Calculated properties

NiCu$_{2}$ (P$\bar{3}$m1), (0001) surface, 12.2 Å thin film by DFT-PBEsol => computed electronic band gap 0.00 eV
LiCaAs (Pnma), (001) surface, 7.8 Å thin film by GLLB-SC => computed electronic band gap 2.55 eV
MgZnSi$_{2}$O$_{6}$ (C2/c), (001) surface, 5.0 Å thin film by HISS => computed electronic band gap 5.53 eV
Al$_{7}$GaN$_{4}$P$_{4}$ (P1) by r²SCAN0 => computed electronic band gap 1.84 eV
β-CsBiS$_{2}$, (001) surface, 7.2 Å thin film by DFT-HSE06 => computed electronic band gap 2.70 eV; vs experimental value: bulk CsBiS2 (β, CsSbS2 type, P21/c): band gap = 1.43 eV
ScPt$_{3}$Al$_{2}$ (P6$_{3}$/mmc), (10$\bar{1}$0) surface, 11.1 Å thin film by DFT-HSE06 => computed electronic band gap 0.00 eV
BaMg$_{2}$FeH$_{8}$ (P$\bar{3}$m1), (10$\bar{1}$0) surface, 11.7 Å thin film by DFT-HSE06 => computed electronic band gap 3.56 eV
Y$_{2}$HfN$_{3}$ (I4/mmm), (110) surface, 9.5 Å thin film by DFT-HSE06 => computed electronic band gap 0.00 eV
lutetium polonide (LuPo) (Fm$\bar{3}$m), (110) surface, 8.7 Å thin film by DFT-HSE06 => computed electronic band gap 0.00 eV
RbKMgH$_{4}$ (I4mm), (100) surface, 10.1 Å thin film by sX-LDA => computed electronic band gap 2.92 eV
SrIr$_{2}$In$_{2}$ (P4/nmm), (100) surface, 9.0 Å thin film by DFT-r2SCAN => computed electronic band gap 0.00 eV
LuCuO$_{3}$ (Pnma) by DFT-HSE06 => computed electronic band gap 1.78 eV
Zr$_{4}$NiGe (I422) by PBEsol+DMFT => computed electronic band gap 0.00 eV
BaSr$_{2}$Zn$_{4}$ (Immm), (100) surface, 6.6 Å thin film by DFT-r2SCAN => computed electronic band gap 0.00 eV
MgMnP (P4/nmm), (100) surface, 9.3 Å film by optB86b-vdW => computed electronic band gap 0.00 eV
CuSnSb (P3m1) by DFT-HSE06 => computed electronic band gap 0.00 eV
BaSc4Al5 (P4/mmm), (101) surface, 13.6 Å film by HSE03 => computed electronic band gap 0.00 eV
Pt$_{2}$Sn$_{5}$ (R$\bar{3}$m) by DFT-HSE06 => computed electronic band gap 0.00 eV
Fe$_{4}$Ni$_{5}$, (100) slab, t$_{film}$ ≈ 11 Å, surface ∥ parent {110}_cubic by DFT-r2SCAN => computed electronic band gap 0.00 eV
KZrF$_{5}$ (Immm) by GW (G0W0@r²SCAN) => computed electronic band gap 10.76 eV
Hf$_{4}$C$_{2}$AsS (P$\bar{6}$m2), (11$\bar{2}$0) surface, 5.0 Å thin film by DFT-HSE06 => computed electronic band gap 0.00 eV
Sc$_{5}$IrIn$_{4}$ (P4/mmm), (110) surface, 8.9 Å thin film by DFT-HSE06 => computed electronic band gap 0.00 eV
CsRbCaCl$_{4}$, (100) slab, approx. thickness 8 Å, Ba instead of the outermost Ca by DFT-PBEsol => computed electronic band gap 4.52 eV
SrPd$_{2}$InSi (P4/nmm), (100) surface, 8.7 Å thin film by HISS => computed electronic band gap 0.00 eV